Computed values

formula	space group	method	GH [GPa]	VRH-averaged elastic modulus E [GPa]	elastic constant C11 [GPa]	elastic constant C12 [GPa]	elastic constant C13 [GPa]	elastic constant C33 [GPa]
HfMoCN	R3m	MACE-MPA-0 (machine-learned potential)	114.2	296.1	407.7	193.0	164.0	339.1
AgLaLi	P-6m2	PET-OMat-S (machine-learned potential)	9.84	27.09	53.91	35.06	32.41	35.70